With ωB97X-D3(BJ), we obtain for gaseous MnBr⁻ (sextet, anion of: manganese monobromide) a zero-point energy of 0.009 eV and a harmonic wavenumber of 144 cm-1. Calculations on the band of the rock of NH2 bonded to Hf (one mode per cell) at the reacting site after the step O-HfCl3* + NH3 → O-HfCl2(NH2)* + HCl (earlier: HfCl4 binds at O-H and loses Cl as HCl) on (101) surface of α-cristobalite SiO$_{2}$ with 4.9 Q³ silanols/nm² (cell covering 1.6 square nanometres) with r2SCAN+rVV10 (remark: the product may have lower forms) yield a share of the named motion in the band of 75 %. Calculations on an In atom (bonded to 4 O and 1 H; to 5 O without the defect; 2.00 Å from the defect) at an O vacancy holding one H (charge +1; as H on metal; the missing O was bonded to 2 In and 1 Ga; nearest metals Ga at 1.9 Å, In at 2.1 Å, In at 2.7 Å, In at 3.5 Å and In at 3.6 Å) in amorphous form of InGaZnO$_{4}$ with HSE06 on r2SCAN geometries (remark: such values missed their lab check, which had only other elements; a learned potential made the glass; the sign means little, as η is near 1) yield a quadrupole coupling C_Q of ¹¹⁵In of -141 MHz. Calculations on gaseous InFCl2 (name: dichlorofluoroindium) with ωB97M-V//ωB97X-D3(BJ) yield a In 5s share of the extra electron's orbital in the relaxed anion of 43 %, a Cl 3p share of the extra electron's orbital in the relaxed anion of 23 %, a In 5p share of the extra electron's orbital in the relaxed anion of 20 %, a F 2p share of the extra electron's orbital in the relaxed anion of 6 %, a share of the extra electron's orbital in the relaxed anion that lies outside the free atoms' occupied shells of 7 % and a root-mean-square radius of the extra electron's orbital in the relaxed anion of 2.0 Å. With r²SCAN, we obtain for an O atom (bonded to 3 In; 2.52 Å from the defect) at an O vacancy holding one H (charge -1; as H on metal; the missing O was bonded to 4 In; nearest metals In at 1.8 Å, In at 2.0 Å, In at 2.6 Å, In at 2.8 Å and In at 3.4 Å) in amorphous In-Ga-Zn oxide (In:Ga:Zn = 4:1:1) (remark: such values missed their lab check; a learned potential made the glass; it may ionize in a larger cell; metals trap two of the electrons, and in HSE06 such forms are almost never as stable as charge +1) a quadrupole coupling C_Q of ¹⁷O of 4.75 MHz and a field-gradient asymmetry η of 0.37. With rev-vdW-DF2, we obtain for one Cl atom filling a single Al vacancy 4.9 Å beneath the Al/Sc-terminated (111) facet of Al$_{3}$Sc (remark: this method missed its lab check on pure metals) a substitution energy (Cl taken from gaseous HCl minus ½ H2, Al returned to solid Al) of 1.45 eV. With PBEsol, we obtain for wurtzite AlN with Zn on 16.7% of the cation sites and Zr on 16.7% of the cation sites ((0001) film at +3% biaxial strain, one quasi-random Al32Zn8Zr8N48 cell, single domain) (remark: not checked against measurements) an elastic constant C11 of 268 GPa, an elastic constant C12 of 116 GPa, an elastic constant C13 of 115 GPa, an elastic constant C33 of 183 GPa and an elastic constant C44 of 100 GPa. Calculations on wurtzite AlN with Zn on 2.08% of the cation sites and O on 2.08% of the anion sites (cell and ions relaxed to zero stress, single Al$_{47}$ZnN$_{47}$O SQS cell) with HSE06 on r2SCAN+rVV10 geometries (remark: this method missed its lab check) yield a calculated band gap (counting any defect levels) of 5.35 eV. With harmonic transition-state theory on optB88-vdW//rev-vdW-DF2, we obtain for the reaction step from IrCl(CO)$_{3}$* and AlH$_{3}$* to Ir(CO)$_{3}$* and AlH$_{3}$Cl* on the Ir(111) facet (remark: the same calculation in rev-vdW-DF2 missed its lab check on barriers; a bond is so stretched that an adsorbate may be little more than its pieces; the barrier may be far too high, as the path may not begin at the reactant's lowest pose; no saddle, as the path falls straight to the products) a log10 of the forward rate constant in s⁻¹ (200 °C, per site at unit coverages) of 5.7, a log10 of the forward rate constant in s⁻¹ (300 °C, per site at unit coverages) of 6.9, a log10 of the forward rate constant in s⁻¹ (400 °C, per site at unit coverages) of 7.7 and a log10 of the backward rate constant in s⁻¹ (300 °C, per site at unit coverages) of -4.2. With r2SCAN on r2SCAN+rVV10 geometries, we obtain for the reaction Hf-O + NH3 → Hf-NH2 + H-O of one molecule with one Hf-O bond in amorphous HfO$_{2}$ network (attack at the Hf of one HfO6 unit, on a typical 2.2 Å bond whose leaving O is shared by 4 Hf at 99°, 102° and 105° to it) (remark: barely checked against measurements; a learned potential made the glass; other bonds change too; probably about 0.2 eV too low, to judge by coupled cluster on molecules; the search is unsure in glasses with a metal; the attacked bond doesn't fully break) a transition-state energy (relative to the free gas and the empty glass) of 2.88 eV. With r2SCAN-D4//ωB97X-D3(BJ), we obtain for the gas-phase ion-pair formation e⁻ + Te(NMe2)2 → Te(NMe2)⁺ + NMe2⁻ + e⁻ (remark: not checked against measurements) a thermochemical threshold energy at 0 K of 8.52 eV. Calculations on an adsorbed Cl atom on NiSi$_{2}$(111) with Si termination (2.0 Cl atoms per nm², energetically preferred site) with r2SCAN+rVV10 on rescaled rev-vdW-DF2 geometries (remark: the same calculation in rev-vdW-DF2 missed its lab check on pure metals) yield an adsorption energy (Cl taken from gaseous HCl minus ½ H2, negative if exothermic) of -1.41 eV. With RPBE + defect scattering theory, we obtain for the Cl$_{i}$ defect in orthorhombic Al$_{3}$Ni (Pnma) (remark: not checked against measurements; a host atom left its site as it relaxed) a residual resistivity in the dilute limit (averaged over directions) of 33.0 μΩ cm per at.%. Calculations on an O atom (neighbours Zn at 1.89 Å (which has 4 O), Zn at 1.90 Å (4 O), In at 2.04 Å (4 O); 3.15 Å from the defect) at an O vacancy (charge +1; the missing O was bonded to 1 In and 3 Zn; nearest metals In at 1.8 Å, Zn at 1.9 Å, Zn at 2.2 Å, Zn at 2.6 Å and Zn at 3.3 Å) in a-InZnO (In:Zn = 1:1) with r²SCAN (remark: not checked against measurements; a learned potential made the glass; it may ionize in a larger cell; this form is never the stable one in HSE06) yield an isotropic ¹⁷O hyperfine coupling of -30.1 MHz, a principal ¹⁷O hyperfine value (smallest in size) of -20.9 MHz, a principal ¹⁷O hyperfine value (middle in size) of -21.1 MHz and a principal ¹⁷O hyperfine value (largest in size) of -48.4 MHz. Calculations on one NH3 molecule in glassy phosphosilicate network of composition Si$_{32}$P$_{4}$O$_{74}$ with 0.125 P atoms per Si (transition state at the bottleneck of one cell, in a ring of 7 Si, 2 P and 9 O atoms, centered 2.32 Å from the nearest atom of the unperturbed glass, shortest contact H–O 2.05 Å) with r2SCAN+rVV10 (remark: the glass is a bond-switching model) yield a harmonic wavenumber of the guest with the glass held still (7th highest mode) of 430 cm-1, a harmonic wavenumber of the guest with the glass held still (8th highest mode) of 420 cm-1, a harmonic wavenumber of the guest with the glass held still (9th highest mode) of 330 cm-1, a harmonic wavenumber of the guest with the glass held still (10th highest mode) of 260 cm-1 and a harmonic wavenumber of the guest with the glass held still (11th highest mode) of 200 cm-1. With scalar-relativistic r2SCAN, we obtain for a pair of neutral Zn and Se atoms in vacuum (pair energy minus the sum of the isolated-atom energies, lowest state found) (remark: not checked against measurements) an interaction energy (0.6 Å apart) of 899.1 eV, an interaction energy (0.7 Å apart) of 527.0 eV, an interaction energy (0.8 Å apart) of 296.9 eV, an interaction energy (0.9 Å apart) of 170.8 eV, an interaction energy (1 Å apart) of 102.0 eV and an interaction energy (1.1 Å apart) of 62.60 eV. Calculations on a vacancy of O next to interstitial H in alpha-quartz GeO2 (P3121) (in its lowest form at each charge) with HSE06 (remark: not checked against measurements) yield a change in formation energy at a hydrostatic volume change of -1.5% (charge +1, Fermi level at the valence band top) of -41 meV, a change in formation energy at a hydrostatic volume change of +1.5% (charge +1, Fermi level at the valence band top) of 41 meV, a change in formation energy at -2% biaxial strain in the (001) plane (charge +1, Fermi level at the valence band top) of -75 meV, a change in formation energy at +2% biaxial strain in the (001) plane (charge +1, Fermi level at the valence band top) of 92 meV, a change in formation energy at -1% strain under uniaxial stress along [100] in the most favourable orientation (charge +1, Fermi level at the valence band top) of -32 meV and a change in formation energy at +1% strain under uniaxial stress along [100] in the most favourable orientation (charge +1, Fermi level at the valence band top) of 0 meV. Calculations on chlorine adatom on free-standing monolayer hexagonal BN with r2SCAN+rVV10 + SOC (remark: such values missed their lab check) yield a transition level above valence band (+1/0) of -0.89 eV, a transition level relative to the vacuum level (+1/0) of -6.93 eV, a transition level above valence band (0/-1) of 1.74 eV and a transition level relative to the vacuum level (0/-1) of -4.30 eV. With ωB97M-V//ωB97X-D3(BJ), we obtain for gaseous Cu(acac)(NCMe) (name: (acetonitrile)(acetylacetonato)copper) a change in the cation's energy on relaxing from the neutral's geometry of -0.47 eV. Calculations on the decomposition of adsorbed RuO(chd) to adsorbed RuO and adsorbed 1,3-cyclohexadiene on Ru(0001) (chd: 1,3-cyclohexadiene) with RPBE//rev-vdW-DF2 (remark: this method puts whole depositions too far uphill) yield a reaction energy (each species adsorbed separately) of 0.04 eV. Calculations on EtSH adsorbed on Si(110), with one H on each top Si atom (coverage 0.80 per nm², intact) with r2SCAN+rVV10 yield a shortest nonbonded distance from adsorbate H to surface Si of 2.99 Å. Calculations on Pd2B (Pnnm) (r2SCAN structure, axes c < a < b) with HSE06 + Boltzmann transport with a constant relaxation time (remark: the same calculation in r2SCAN missed its lab check on Hall coefficients for a constant mean free path; so anisotropic that a polycrystal's value can lie far from the mean) yield an ordinary weak-field Hall coefficient at 295 K (negative if electron-like) (field along a) of 1.78 ×10⁻¹⁰ m³/C, an ordinary weak-field Hall coefficient at 295 K (negative if electron-like) (field along b) of -0.049 ×10⁻¹⁰ m³/C, an ordinary weak-field Hall coefficient at 295 K (negative if electron-like) (field along c) of 1.04 ×10⁻¹⁰ m³/C and an ordinary weak-field Hall coefficient at 295 K (negative if electron-like) (averaged over directions) of 0.924 ×10⁻¹⁰ m³/C. Calculations on Sn at the Σ3 (112)[1-10] symmetric tilt grain boundary (coherent twin) in bcc Mo (substituting for Mo, 1.37 solute atoms per nm²) with r2SCAN + Landauer transport (remark: this method missed its lab check on pure metals' clean boundaries; may not be converged) yield a specific resistance added to the clean boundary's of 0.179 fΩ m², a specific resistance of 0.839 fΩ m², a mean electron reflection probability of 50.2 % and a Landauer conductance per area of 0.5979 ×10¹⁵ S/m². With r2SCAN ΔSCF, we obtain for interstitial H next to interstitial N in wurtzite GaN (P63mc) (charge 0, atom: N with 1 H at 1.03 Å, 1 N at 1.44 Å and 2 Ga at 1.91 Å, part of the defect) (remark: such values missed their lab check) a core-level N 1s binding-energy shift (relative to the perfect crystal) of 1.66 eV, an initial-state part of the N 1s shift (relative to the perfect crystal) of 0.96 eV and a final-state (screening) part of the N 1s shift (relative to the perfect crystal) of 0.70 eV.